Simulation summary

HSE06 ΔSCF on r²SCAN geometries predicts that an O atom (neighbours Ga at 1.86 Å (which has 3 O), In at 2.12 Å (5 O), In at 2.19 Å (5 O); 3.13 Å from the defect) at an O vacancy (charge 0; the missing O was bonded to 1 In, 1 Ga and 2 Zn; nearest metals Ga at 1.5 Å, In at 1.9 Å, Zn at 2.4 Å, Zn at 2.5 Å and Zn at 3.6 Å) in amorphous InGaZnO4 of low density (5.24 g/cm³) (remark: not checked against measurements; a learned potential made the glass) has an O 1s core-level binding energy shift relative to the O average in the defect-free film of 0.13 eV.